First-principles data

Na$_2$Pt in No. 194, (10$\bar{1}$0) surface, 16.9 Å film
functional: DFT (PBEsol)
⟨d$_{NN}$⟩: 2.774 angstrom
separation of the film's two opposite outermost atomic planes: 19.92 angstrom
minimum distance between any two atoms: 2.689 angstrom

TaSSe in No. 186, nanosheet, 1 layer
functional: PBE+D3(BJ)
⟨d$_{NN}$⟩: 2.514 angstrom
height difference Δz between the highest and lowest atoms: 3.248 angstrom
cell length a: 3.373 angstrom